Computed values

Compound & Space group & Method & Computed band gap Eg [eV] & measured \\
\hline
Ta7V6 & R-3m & GGA-PBEsol & 0.00 & - \\
ZnBeSi2N4 & Pc & DD-RSH-CAM with spin-orbit coupling & 6.81 & - \\
Sr3Al2O6 (tristrontium aluminate) & No. 14 & HSE & 4.43 & Sr3Al2O6 (Pa-3): band gap = 6.3 eV \\
Cu2ZnSiTe2S2 & No. 5 & HSE06 with spin-orbit coupling & 1.66 & - \\
CaAgP & No. 194 & r²SCAN & 0.44 & - \\
RbSnTe2 & No. 140 & r2SCAN+rVV10 & 0.00 & - \\
Mg2Ga2Se5 & No. 164 & HSE & 1.34 & - \\
LaUO4 & No. 141 & r²SCAN & 0.16 & - \\